DFT results

With r²SCAN, we obtain for TaHf$_3$N (Pmn2$_1$) a Hf 5d projected DOS at the Fermi level (states/eV per Hf atom) of 0.58, a Ta 5d projected DOS at the Fermi level (states/eV per Ta atom) of 0.85 and a N 2p projected DOS at the Fermi level (states/eV per N atom) of 0.049.